First-principles data

1. As1 S1 Y1(010) slab (Pnma, orthorhombic), 7.5 Å slab: DFT-PBEsol avg. NN distance rNN 2.592 Å, vertical distance between the film's topmost and bottommost nuclei 6.200 Å, shortest interatomic contact 2.549 Å
2. I3 Ru1 (R3̄, rhombohedral), two-dimensional structure, 1L: r2SCAN+rVV10 avg. NN distance rNN 2.669 Å, thickness between the outermost atoms 3.050 Å, cell parameter a 6.835 Å
3. Ag1 Ni1 Se3(010) slab (C2/m, monoclinic), 17.3 Å slab: DFT-r2SCAN avg. NN distance rNN 2.428 Å, vertical distance between the film's topmost and bottommost nuclei 16.25 Å, shortest interatomic contact 2.300 Å
4. PtCuGa4 (P4/mmm), (101) surface, 10.1 Å film: DFT-r2SCAN avg. NN distance rNN 2.471 Å, vertical distance between the film's topmost and bottommost nuclei 7.981 Å, shortest interatomic contact 2.444 Å
5. Ba2SeTe (Pmmn), (010) surface, 10.2 Å film: DFT-HSE06 avg. NN distance rNN 3.350 Å, vertical distance between the film's topmost and bottommost nuclei 7.032 Å, shortest interatomic contact 3.281 Å
6. Sb1 Sc1 Y1(100) slab (P4/nmm, tetragonal), 10.7 Å slab: DFT-r2SCAN avg. NN distance rNN 3.065 Å, vertical distance between the film's topmost and bottommost nuclei 8.857 Å, shortest interatomic contact 2.996 Å
7. Ba1 Ga2 Ge2(100) slab (I4/mmm, tetragonal), 17.8 Å slab: DFT-r2SCAN avg. NN distance rNN 2.744 Å, vertical distance between the film's topmost and bottommost nuclei 15.79 Å, shortest interatomic contact 2.503 Å
8. Ag2 Al1(100) slab (C2/c, monoclinic), 3.5 Å slab: DFT-r2SCAN avg. NN distance rNN 2.640 Å, vertical distance between the film's topmost and bottommost nuclei 2.265 Å, shortest interatomic contact 2.640 Å
9. SrLa5In6 (Immm), (001) surface, 8.3 Å film: DFT-r2SCAN avg. NN distance rNN 3.387 Å, vertical distance between the film's topmost and bottommost nuclei 5.968 Å, shortest interatomic contact 3.363 Å
10. Pd8Cu2In (C2/m), (100) surface, 19.8 Å film: DFT-r2SCAN avg. NN distance rNN 2.641 Å, vertical distance between the film's topmost and bottommost nuclei 18.73 Å, shortest interatomic contact 2.499 Å
11. Al1 La1 O6 Ru2(010) slab (Pmn2₁, orthorhombic), 11.1 Å slab: DFT-r2SCAN avg. NN distance rNN 1.937 Å, vertical distance between the film's topmost and bottommost nuclei 9.617 Å, shortest interatomic contact 1.780 Å
12. AuAl8 (I4/mmm), (001) surface, 6.0 Å film: DFT-r2SCAN avg. NN distance rNN 2.784 Å, vertical distance between the film's topmost and bottommost nuclei 4.277 Å, shortest interatomic contact 2.696 Å
13. Co3 Ni2 Pt1(110) slab (C2/m, monoclinic), 9.7 Å slab: DFT-r2SCAN avg. NN distance rNN 2.403 Å, vertical distance between the film's topmost and bottommost nuclei 8.671 Å, shortest interatomic contact 2.334 Å
14. Al2O3 (C2/c), (110) surface, 9.3 Å film: DFT-HSE06 avg. NN distance rNN 1.759 Å, vertical distance between the film's topmost and bottommost nuclei 8.303 Å, shortest interatomic contact 1.696 Å
15. K2PdF3Br (Amm2), (010) surface, 9.9 Å film: DFT-HSE06 avg. NN distance rNN 2.237 Å, vertical distance between the film's topmost and bottommost nuclei 8.652 Å, shortest interatomic contact 1.950 Å
16. BaAg2Al, (11-20) film, about 11 Å thick (on the ordered crystal's own axes), with Cu for the outermost Ag: DFT-PBEsol avg. NN distance rNN 2.747 Å, thickness between the outermost atoms 9.252 Å, distance from a substituent to the closest unsubstituted atom of the slab 2.429 Å
17. As2 Pd1 Zr1, (100)-oriented slab, ≈8-Å-thick layer with the outermost Pd substituted by Pt, indices in the ordered crystal's lattice basis: DFT-PBEsol avg. NN distance rNN 2.574 Å, thickness between the outermost atoms 6.631 Å, distance from a substituent to the closest unsubstituted atom of the slab 2.422 Å
18. PdS (P63/mmc), (11-20) surface, 7.2 Å film: DFT-PBEsol avg. NN distance rNN 2.406 Å, vertical distance between the film's topmost and bottommost nuclei 5.380 Å, shortest interatomic contact 2.376 Å
19. Al2 Au7 Cu1(100) slab (I4/mmm, tetragonal), 4.1 Å slab: DFT-r2SCAN avg. NN distance rNN 2.540 Å, vertical distance between the film's topmost and bottommost nuclei 2.511 Å, shortest interatomic contact 2.495 Å
20. GaAl4As2Sb3 (I-4m2), (100) surface, 4.2 Å film: DFT-HSE06 avg. NN distance rNN 2.508 Å, vertical distance between the film's topmost and bottommost nuclei 3.402 Å, shortest interatomic contact 2.389 Å
21. Ca1 Cl2 Cs2 I2(100) slab (I4/mmm, tetragonal), 8.1 Å slab: DFT-HSE06 avg. NN distance rNN 3.121 Å, vertical distance between the film's topmost and bottommost nuclei 5.689 Å, shortest interatomic contact 2.671 Å
22. MgZrZn2 (P4/mmm), (110) surface, 8.7 Å film: DFT-r2SCAN avg. NN distance rNN 2.801 Å, vertical distance between the film's topmost and bottommost nuclei 7.187 Å, shortest interatomic contact 2.779 Å
23. LiScPdSn (F-43m), (110) surface, 9.1 Å film: DFT-r2SCAN avg. NN distance rNN 2.692 Å, vertical distance between the film's topmost and bottommost nuclei 9.717 Å, shortest interatomic contact 2.631 Å
24. ordered In₀.₈Ga₀.₂Te(010) slab (Immm, orthorhombic), 9.2 Å slab: DFT-r2SCAN avg. NN distance rNN 3.040 Å, vertical distance between the film's topmost and bottommost nuclei 6.561 Å, shortest interatomic contact 2.919 Å
25. Cu1 Rh5 Y6(010) slab (Cmmm, orthorhombic), 21.5 Å slab: DFT-r2SCAN avg. NN distance rNN 2.906 Å, vertical distance between the film's topmost and bottommost nuclei 19.53 Å, shortest interatomic contact 2.771 Å
26. ordered GaP₀.₇₅Sb₀.₂₅(010) slab (Cm, monoclinic), 5.9 Å slab: DFT-HSE06 avg. NN distance rNN 2.382 Å, vertical distance between the film's topmost and bottommost nuclei 4.851 Å, shortest interatomic contact 2.313 Å
27. Nb2CN (P3m1), (11-20) surface, 6.2 Å film: DFT-r2SCAN avg. NN distance rNN 2.085 Å, vertical distance between the film's topmost and bottommost nuclei 4.830 Å, shortest interatomic contact 2.033 Å
28. ZrAu (P4/mmm), (110) surface, 10.7 Å film: DFT-r2SCAN avg. NN distance rNN 2.914 Å, vertical distance between the film's topmost and bottommost nuclei 8.712 Å, shortest interatomic contact 2.891 Å
29. Au5 Zn2(110) slab (C2/c, monoclinic), 9.1 Å slab: DFT-r2SCAN avg. NN distance rNN 2.620 Å, vertical distance between the film's topmost and bottommost nuclei 7.595 Å, shortest interatomic contact 2.562 Å
30. Ni2 Pu2 Sn1(100) slab (P4/mbm, tetragonal), 3.5 Å slab: DFT-PBEsol (remark: not the ground state) avg. NN distance rNN 2.484 Å, vertical distance between the film's topmost and bottommost nuclei 2.584 Å, shortest interatomic contact 2.343 Å
31. Ca2 S4 Sn1(100) slab (Pbam, orthorhombic), 10.6 Å slab: DFT-HSE06 avg. NN distance rNN 2.599 Å, vertical distance between the film's topmost and bottommost nuclei 10.31 Å, shortest interatomic contact 2.426 Å
32. Al3B2As5 (Imm2), (100) surface, 5.6 Å film: DFT-HSE06 avg. NN distance rNN 2.191 Å, vertical distance between the film's topmost and bottommost nuclei 4.297 Å, shortest interatomic contact 2.032 Å